| crystal | space group | functional | remark | energy of formation [eV/atom] | experimental value |
|---|---|---|---|---|---|
| ZnBeGe2P2As2 | P1 | r²SCAN | - | -0.3 | - |
| Mo3Ti3Si4 | Amm2 | optB86b-vdW | doubtful: it includes the strain energy of another functional's geometry | -0.6 | - |
| Ga2TiMg | P4/mmm | MACE-MPA-0 (machine-learned potential) | - | -0.3 | - |
| Ga2CuAuTe4 | I-42m | optB88-vdW | - | -0.2 | - |
| NbV2Zr3N6 | P3m1 | vdW-DF3-opt1 | doubtful: it includes the strain energy of another functional's geometry | -1.6 | - |
| Ag3PO4 | R3c | r²SCAN | - | -1.2 | Ag3PO4 (cubic, P-43n): formation enthalpy -990 kJ/mol (298 K) |
| BePb3STe3 | R3m | r²SCAN | - | -0.4 | - |
| Y2AlSi2 | Immm | optB88-vdW | - | -0.7 | - |
| In4Sr3 | Immm | vdW-DF3-opt2 | doubtful: it relaxed to a cell whose proportions differ from the given one's by over 8% | -0.5 | - |
| ZnBeS2 | P-4m2 | PBEsol | - | -0.9 | - |
| hexagonal yttrium indate | P6_3cm | LDA | doubtful: it includes the strain energy of another functional's geometry | -3.0 | - |
| Pb5HgTe6 | C2/m | PBEsol | - | -0.3 | - |
| HfPb2OS3 | Immm | PBEsol | - | -1.3 | - |
| MoSi2-type Al2Fe | - | optPBE-vdW | - | -0.4 | Al2Fe (P-1): formation enthalpy -18.9 kcal/mol (298 K) |
| CuNiZr | I4mm | r²SCAN | - | -0.3 | - |
| Os2YP2 | I4/mmm | PET-OMat-S (machine-learned potential) | - | -0.8 | - |
| MgCrO2 | P4/mmm | RPA@r²SCAN | not the ground state | -2.2 | - |
| NbV6 | R-3 | MACE-MPA-0 (machine-learned potential) | - | 0.0 | - |
| Sn3S2Se | P4/mmm | r²SCAN | - | -0.4 | - |
| ordered Mg0.75Cd1.25C | P-43m | r²SCAN | - | 0.7 | - |
| Ga2AuZr | P4/mmm | HSE06 | - | -0.6 | - |
| Ba2Sb2O7 | C2/m | PBEsol | - | -1.9 | - |
| SnLi2RbCsSe4 | P2 | r²SCAN+D3(BJ) | - | -1.2 | - |
| Pt2Nb2Sr | I4/mmm | vdW-DF3-opt2 | - | -0.3 | - |